Calculated properties

We ran HSE06, as a correction to r²SCAN+rVV10 on the monoclinic Sr2Cu2MgTiS6 (10-1) surface (P21/c) (against: TiO2) and found that its HSE06 ionization potential is 4.55 eV and its electron affinity χ calculated with HSE06 is 3.44 eV. When the orthorhombic NaAgF4 (010) surface (Cmc21) is calculated with HSE06, as a correction to r²SCAN+rVV10, the HSE06 ionization potential is 10.22 eV and the HSE06 electron affinity of the most stable surface is 6.63 eV. We ran HSE06, as a correction to r²SCAN+rVV10 on the (001) surface of Rb3Mg2ZnAs3 (Pmmn) and found that its HSE06 ionization potential is 1.67 eV and its HSE06 electron affinity of the most stable surface is -0.13 eV. When the trigonal Ni4MnRe2As4TeO26 (0001) surface (P3) is calculated with HSE06, as a correction to r²SCAN+U+rVV10, the HSE06 ionization potential is 9.95 eV and the HSE06 electron affinity of the most stable surface is 6.39 eV. When a (0001) slab of trigonal Ge(SO4)(SeO3) (P-3) is calculated with HSE06, as a correction to r²SCAN+rVV10, the HSE06 ionization potential is 10.83 eV and the HSE06 electron affinity of the most stable surface is 5.98 eV. We ran HSE06, as a correction to r²SCAN on the pyrochlore yttrium hafnate (211) surface (Fd-3m) (against: InP) and found that its HSE06 ionization potential is 5.78 eV and its electron affinity χ calculated with HSE06 is 0.99 eV. When the (111) surface of BaSrZnTeO6 (F-43m) (against: water) is calculated with HSE06, as a correction to r²SCAN+rVV10 (remark: from the mean of two faces 0.5 eV apart; about 1.4 eV more on a face of like energy; the crystal distorts in a learned potential), the HSE06 ionization potential is 5.97 eV and the electron affinity χ calculated with HSE06 is 2.99 eV. When a (0001) slab of rhombohedral LiSbO3 (lithium antimonate) (R-3) (against: InP) is calculated with HSE06, as a correction to r²SCAN+rVV10, the HSE06 ionization potential is 8.10 eV and the electron affinity χ calculated with HSE06 is 3.21 eV. When a (0001) slab of rhombohedral AlVO4 (aluminum vanadate) (R-3) is calculated with HSE06, as a correction to r²SCAN+rVV10, the HSE06 ionization potential is 10.08 eV and the electron affinity χ calculated with HSE06 is 5.55 eV. We ran HSE06, as a correction to r²SCAN on the orthorhombic LuHfTaO6 (201) surface (P212121) (against: GaAs) (remark: about 0.8 eV more on a face of like energy) and found that its HSE06 ionization potential is 7.48 eV and its electron affinity χ calculated with HSE06 is 1.71 eV. When the orthorhombic Al2AsP (100) surface (Pna21) (against: water) is calculated with HSE06, as a correction to r²SCAN+rVV10, the HSE06 ionization potential is 5.91 eV and the electron affinity χ calculated with HSE06 is 3.39 eV. We ran HSE06, as a correction to r²SCAN on the monoclinic Lu2ScAlO6 (11-2) surface (P21/c) (against: InP) and found that its HSE06 ionization potential is 7.78 eV and its electron affinity χ calculated with HSE06 is 1.25 eV. We ran HSE06, as a correction to r²SCAN+rVV10 on the α-gallium oxyhydroxide (010) surface (against: InP) and found that its HSE06 ionization potential is 8.65 eV and its electron affinity χ calculated with HSE06 is 3.42 eV. We ran HSE06, as a correction to r²SCAN+rVV10 on the monoclinic CsMg4SbTe3 (001) surface (P21) (atoms: as cut) and found that its HSE06 ionization potential is 3.89 eV and its electron affinity χ calculated with HSE06 is 1.30 eV. We ran HSE06, as a correction to r²SCAN+rVV10 on the monoclinic PbHfGe4O12 (112) surface (C2/m) (remark: about 0.6 eV less on a face of like energy) and found that its HSE06 ionization potential is 9.06 eV and its HSE06 electron affinity of the most stable surface is 6.15 eV. We ran HSE06, as a correction to r²SCAN+rVV10 on the (121) surface of Li2ZnGeSe2S2 (C2) (remark: from the mean of two faces 0.3 eV apart; a learned potential puts a cut that couldn't be used 0.06 J/m² lower) and found that its HSE06 ionization potential is 7.10 eV and its electron affinity χ calculated with HSE06 is 3.76 eV.